Computed values

Formula & Symmetry & Case & Method & Remark & Electron affinity (EA) [eV] \\
\hline
GeBi2Se2Te2 & - & freestanding sheet & DFT (PBE) & - & 5.04 \\
rhombohedral GaInAsSb(11-20) surface & R3m, No. 160 & 8.8 Å film & WC & - & 3.90 \\
rhombohedral GeSb2Se2Te2 & R3m, No. 160 & freestanding sheet, 1 layer & DFT (PBE) & doubtful & 4.20 \\
rock-salt ScN(001) surface & Fm-3m, No. 225 & 20.3 Å film & LAK & - & 3.39 \\
tetradymite-type Sb2SeTe2 & - & freestanding sheet, 1 layer & DFT-LDA & - & 4.53 \\
hexagonal WSeTe & P63mc, No. 186 & freestanding sheet, 3 layers & HSEsol & doubtful & 3.16 \\
orthorhombic Ga3As2Sb(010) surface & Imm2, No. 44 & 12.3 Å film & DFT (PBEsol) & - & 4.04 \\
rhombohedral In2SiS(11-20) surface & R3m, No. 160 & 6.4 Å film & DFT-LDA & - & 4.83 \\